crystal  system  functional  result
lone gold atom on a free-standing one-layer 1H-WS$_{2}$ membrane with one vacant S column (two S atoms missing)  where it lands  r²SCAN+rVV10  Au Bader charge -0.19 e; Hirshfeld spin moment of Au 0.04 Bohr magnetons; net spin magnetization 1 Bohr magnetons; shortest Au–W interatomic distance 2.71 angstrom
one Au atom on free-standing graphene with a single C vacancy, at 2% biaxial tension  where it lands  r²SCAN+rVV10  Au Bader charge 0.29 e; Hirshfeld spin moment of Au 0.36 Bohr magnetons; net spin magnetization 1 Bohr magnetons; shortest Au–C interatomic distance 2.01 angstrom